At the PBE level, orthorhombic Zn2SnO4 (#55) shows a theoretical smallest direct gap of 1.127 eV.
At the r2SCAN level, beta-Si3N4 shows a theoretical widest gap near the Fermi level of 4.894 eV and a theoretical gap between filled and empty levels of 4.894 eV. In experiments on Si3N4 (amorphous), the band gap is 5.0 eV (approximate value).
At the PET-OMat-S (machine-learned potential) level, SnSi2CGe2 (P3m1) shows a bulk modulus of 81 GPa.
According to PBEsol, Co_Pt in trigonal PtPd2 (#164) (1/9 substitution) (remark: doubtful) has a density of states within about 0.4 eV of the Fermi level of 1.497 states/eV per atom and a spin polarisation near the Fermi level of -11.88 %.
According to PBEsol, HgCdTe2 (P-4m2) (remark: doubtful) has an elastic constant C44 of 15.89 GPa, a Poisson's ratio (Hill average) of 0.379, a longitudinal speed of sound in a polycrystal of 2.868 km/s, a transverse speed of sound in a polycrystal of 1.266 km/s and an elastic Debye temperature of 130.8 K.
According to r2SCAN, S_Br in orthorhombic Ti2N2ClBr (#25) (1/4 substitution) (remark: doubtful: the moment doesn't fit the electron count, so bands are partly filled on this k-mesh) has a net spin moment of the cell of 0.750 μB and a largest spin moment on one atom of 0.298 μB.
According to PBEsol, monoclinic Sc2InAl2N5 (#12) has a transverse speed of sound in a polycrystal of 5.160 km/s and an elastic Debye temperature of 779.7 K.
At the PBE level, tetragonal Sr4As2O (#139) (remark: doubtful: it includes the strain energy of another functional's geometry) shows a formation energy of -1.58 eV/atom.
At the PBEsol level, triclinic Cs3KTl4O4 (#1) shows a volume of 26.7 Å³/atom.
At the PBE+D3(BJ) level, trigonal In3GaSe2TeS (#157) shows a mean electron effective mass of 0.09 m_e.
At the r2SCAN level, trigonal In3AlGa2As3Sb3 (#157) (remark: doubtful: it includes the strain energy of another functional's geometry) shows an energy of mixing from InGaAsSb and InAlAsSb in the P3m1 structure of 1.839 meV/atom.
According to PBE, cubic Na3Bi(110) surface (5.4 Å thick film) has an electron affinity of 3.05 eV.